First-principles data

1. intermetallic Nb5Ag [Cmmm, No. 65], -1.6% uniaxial strain along [001]: GGA-PBEsol DOS within ~0.2 eV of E_F 0.942 states/eV per atom, ΔE vs. the undeformed cell 2.308 meV/atom, stress along the uniaxial loading direction (positive for tension) -2.741 GPa
2. intermetallic MoAu5 [P-62m, No. 189], +2% biaxial strain in the (0001) plane, other dimensions held: GGA-PBEsol net spin moment 0.14 μB per atom